Calculated properties

Crystal & Symmetry & System & Functional & Remark & Result \\
\hline
rhombohedral Nb3V3As2 & No. 155 & - & r2SCAN & doubtful & mean density of states in a window of roughly ±0.2 eV centred on EF 0.494 states/eV per atom \\
zinc blende HgSe & - & (001) biaxial strain, ε = +3% & PET-OMAD-S (machine-learned potential) & - & lowest zone-center optical phonon frequency (negative if imaginary) 113.9 cm⁻¹ \\
In5PAs2Sb2 & Imm2 & +3% biaxial strain in the (001) plane, other dimensions held & MACE-MPA-0+D3(BJ) (machine-learned potential) & - & strain energy Es 17.55 meV/atom; average in-plane normal stress (+ tensile, − compressive) 2.908 GPa \\
H4MgZnO4 & C2/m & - & LDA & - & V/N 7.3 A^3/atom \\